Computed values

At the HSEsol level, YGa3Sc6N10 (Pm) (remark: doubtful: it includes the strain energy of another functional's geometry) shows a ΔH_mix relative to Y2Sc3N5 (C2/m) and Ga2Sc3N5 (C2/m) of 29.19 meV/atom.